| Formula | Case | Method | Remark | Result |
|---|---|---|---|---|
| gaseous SbCl2I | - | PBE0-D3(BJ) | - | Sb-Cl bond distance, center to ligand 2.340 Å; Sb-I bond distance, center to ligand 2.706 Å; IAO partial charge of the central Sb atom 0.91 e; Bader charge of the central Sb atom 1.41 e |
| gaseous SbCl2(SMe) | - | PBE0-D3(BJ) | - | Sb-Cl bond distance, center to ligand 2.354 Å; Sb-S bond distance, center to ligand 2.390 Å; IAO partial charge of the central Sb atom 0.93 e; Bader charge of the central Sb atom 1.44 e |
| gaseous SbCl2⁻ | singlet, anion of: antimony dichloride | ωB97X-D3(BJ) | a ground state's spin is unsure | distance from the antimony centre to a ligand chlorine atom 2.437 Å; θ(Cl–Sb–Cl) 97 deg |
| gaseous SbCl3(OH2) | name: aquatrichloroantimony | ωB97X-D3(BJ) | - | distance from the antimony centre to a ligand chlorine atom 2.343 Å; d(Sb–O) 2.744 Å; smallest Cl–Sb–Cl bond angle 94 deg; ∠(Cl–Sb–Cl)_max 97 deg; minimum bond angle θ(Cl–Sb–O) 77 deg; θ_max(Cl–Sb–O) 167 deg |
| gaseous SbCl2(OiPr) | - | PBE0-D3(BJ) | - | Sb-Cl bond distance, center to ligand 2.354 Å; Sb-O bond distance, center to ligand 1.919 Å; IAO partial charge of the central Sb atom 1.21 e; Bader charge of the central Sb atom 1.72 e |
| gaseous SbClBr⁻ | triplet, anion of: bromochloroantimony | ωB97X-D3(BJ) | a ground state's spin is unsure | d(Sb–Cl) 2.589 Å; d(Sb–Br) 2.773 Å; Br–Sb–Cl angle 180 deg |
| gaseous SbCl⁻ | doublet, anion of: antimony monochloride | ωB97X-D3(BJ) | - | d(Sb–Cl) 2.462 Å |